{"formula": "TmCoBr", "sg": "P-3m1", "xc": "r2SCAN+rVV10", "remark": "4f moments left out", "net magnetic moment per unit area of a freestanding monolayer [μB per nm²]": 17.2}
{"formula": "SmHI2", "sg": "P63/mmc", "xc": "rev-vdW-DF2", "remark": "4f moments left out", "net magnetic moment per unit area of a freestanding monolayer [μB per nm²]": 0}